First-principles data

With r²SCAN, we obtain for Li2InPb (Fm-3m) (+3% biaxial strain in the (001) plane) (remark: doubtful) a shortest distance from Pb to its first shell of neighbours of 3.016 Å, a longest distance from Pb to its first shell of neighbours of 3.016 Å and a strain normal to the (001) plane of -3.043 %.

With GGA-PBE, we obtain for ordered PbSe$_{0.125}$Te$_{0.875}$ (C2/m, monoclinic) a shortest distance from Pb to its first shell of neighbours of 3.159 Å and a longest distance from Pb to its first shell of neighbours of 3.310 Å.

Calculations on PbGe$_{5}$ (P2$_{1}$, monoclinic) with GGA-PBEsol yield a shortest distance from Pb to its first shell of neighbours of 2.786 Å and a longest distance from Pb to its first shell of neighbours of 2.865 Å.

With r²SCAN, we obtain for BaPbZr$_{2}$O$_{6}$ (Amm2, orthorhombic) (P = 9 GPa) (remark: doubtful) a shortest distance from Pb to its first shell of neighbours of 2.379 Å and a longest distance from Pb to its first shell of neighbours of 2.379 Å.